First-principles data

Calculations on Ni3Cu3Sn2 [Pmm2, no. 25] (external pressure of 6 GPa) with SCAN yield an average DOS within approximately ±0.2 eV of the Fermi level of 0.496 states/eV per atom.
With DFT (LDA), we obtain for a nanosheet of SnGeBi4Te8 (uniaxial strain ε_yy = -1%, y in-plane and ⊥ shortest lattice vector) an E(ε) − E(0) of 0.590 meV atom⁻¹ and an in-plane uniaxial stress (+ tensile, − compressive) of -0.828 N/m.